Computed values

[GGA-PBEsol] NbNi (P2_1/m, monoclinic): density of states within about 0.2 eV of the Fermi level = 1.078 states/eV per atom, mean Fermi velocity = 3.127 10⁵ m/s, shear modulus (Hill average) = 71.25 GPa, Young's modulus (Hill average) = 192.0 GPa, Drude plasma energy (mean over directions) = 5.270 eV, resistivity times mean free path, ρλ (mean over directions) = 7.082 10⁻¹⁶ Ω m² [measured: NbNi (amorphous): Young's modulus = 130 GPa]
[r²SCAN+rVV10] ordered PbMnS1.5Te0.5 (Pm, monoclinic) (remark: not the ground state): largest spin moment on one atom = 4.371 μB
[PET-MAD-S 1.6 (machine-learned potential)] BaCu2Al (R-3m, rhombohedral): volume = 23.1 Å³ per atom
[SevenNet-0 (machine-learned potential)] LaY4Au (P4/mmm, tetragonal): bulk modulus = 46 GPa
[HSE] Ag3As11 (Cm), +2% biaxial strain in the (001) plane: longest distance from Ag to its first shell of neighbours = 2.807 Å
[GGA-PBEsol] ordered Ag2In0.5Ga0.5O4 (I-4, tetragonal) (remark: doubtful: the cell and its end members may not have kept one structure): energy of mixing from Ag2InO4 and Ag2GaO4 in the I41/a structure = 12.35 meV/atom
[r²SCAN] Sr3SeO6 (R-3) (remark: without LO-TO splitting): highest zone-center phonon frequency = 724 cm⁻¹
[HSE] CaAl2P2 (R-3m, rhombohedral): calculated band gap = 0.81 eV
[DD-RSH-CAM] GaAl5N6 (P3m1), -3% uniaxial strain along [0001]: calculated smallest direct gap = 5.575 eV
[HISS] chalcopyrite cadmium tin arsenide, ε_biax = -1.5% in the (100) plane, all other strains zero: calculated band gap = 0.78 eV [measured: unstrained CdSnAs2 (I-42d): band gap = 0.27 eV (300 K, reflectance spectra)]
[PET-OMat-S (machine-learned potential)] Ba3SrC8 (C2): formation energy = -0.01 eV per atom
[GGA-PBEsol] ZnRh2NiC (P4/mmm, tetragonal) (remark: without LO-TO splitting): highest zone-center phonon frequency = 619 cm⁻¹